Calculated properties

Q: What does PBEsol+D3(BJ) give for Cd₄Zn₄Te₃S₅ (Cm, #8) (remark: doubtful: it includes the strain energy of another functional's geometry)?
A: The formation energy is -0.49 eV/atom.

Task: estimate the r²SCAN+rVV10 result for Ru₆Ta₃Mo₃Ni₄ (Fmm2, #42) (remark: doubtful: it includes the strain energy of another functional's geometry).
Answer: formation energy 0.00 eV/atom

Task: estimate the SevenNet-l3i5 (machine-learned potential) result for Cu3AgO4 (Pmmm).
Answer: formation energy -0.45 eV/atom

Q: What does PBEsol give for SrPb₄Se₂S₃ (Immm, #71)?
A: The formation energy is -0.85 eV/atom.

Q: What does PET-MAD-S 1.6 (machine-learned potential) give for Sc₄CSe₂S (Cmmm, #65)?
A: The formation energy is -1.66 eV/atom.

Q: What does HSE06 give for ZrTiPdIn (P4mm, #99) (remark: doubtful: it includes the strain energy of another functional's geometry)?
A: The formation energy is -0.43 eV/atom.

Q: What does r²SCAN+SOC give for Nb₃WC₄ (R3̄m, #166) (remark: doubtful: it includes the strain energy of another functional's geometry)?
A: The formation energy is -0.46 eV/atom.

Task: estimate the r²SCAN result for Li₂RaGeTeSe₃ (Cm, #8).
Answer: formation energy -1.23 eV/atom

Task: estimate the MACE-MPA-0+D3(BJ) (machine-learned potential) result for Cd₂ZnHgSe₂Te₂ (Cm, #8).
Answer: formation energy -0.35 eV/atom

Task: estimate the optB86b-vdW result for HfZrCoSi2 (I-4m2) (remark: doubtful: it includes the strain energy of another functional's geometry).
Answer: formation energy -0.48 eV/atom

Task: estimate the PET-OMat-S (machine-learned potential) result for InAlGa₄PAs₅ (Cm, #8).
Answer: formation energy -0.34 eV/atom

Task: estimate the MS-PBEl result for Ta₅NbW₆ (Immm, #71) (remark: doubtful: it includes the strain energy of another functional's geometry).
Answer: formation energy -0.09 eV/atom

Q: What does SG4 give for FrLiZnPo₂ (I4̄m2, #119) (remark: doubtful: it includes the strain energy of another functional's geometry)?
A: The formation energy is -0.61 eV/atom.

Task: estimate the rVV10 result for Zr₂SSe₃ (Pmn2₁, #31).
Answer: formation energy -1.40 eV/atom

Task: estimate the HSE06 result for Ca₂Rh₆B (Fm3̄m, #225) (remark: doubtful: it includes the strain energy of another functional's geometry).
Answer: formation energy -0.43 eV/atom

Q: What does PET-OMat-S (machine-learned potential) give for MoNi3 (Pmmn)?
A: The formation energy is -0.10 eV/atom.

Task: estimate the PBEsol result for Zr₃Pd₄As₄ (I4̄2m, #121).
Answer: formation energy -0.74 eV/atom

Task: estimate the LDA result for Ba₂Zr₃O₈ (C2/m, #12) (remark: doubtful: it includes the strain energy of another functional's geometry).
Answer: formation energy -3.61 eV/atom

Q: What does PET-OMAD-S (machine-learned potential) give for Ti₂NbMoC₄ (R3̄m, #166)?
A: The formation energy is -0.67 eV/atom.

Q: What does mBEEF give for Ni₈Au (I4/mmm, #139)?
A: The formation energy is 0.03 eV/atom.

Q: What does r²SCAN+rVV10 give for NaLaTl₂I₆ (R3, #146)?
A: The formation energy is -1.49 eV/atom.

Task: estimate the r²SCAN result for Sn₂ZnO₃ (Pmn2₁, #31) (remark: doubtful: it includes the strain energy of another functional's geometry).
Answer: formation energy -1.28 eV/atom

Q: What does HSE06 give for Mg₂Sc₆N (Fm3̄m, #225) (remark: doubtful: it includes the strain energy of another functional's geometry)?
A: The formation energy is -0.48 eV/atom.

Measurements on PtI3 (phase not stated) find a formation enthalpy of -36.4 kJ/mol (298 K).
Task: estimate the PBEsol result for platinum triiodide (PtI₃) (P321, #150).
Answer: formation energy -0.22 eV/atom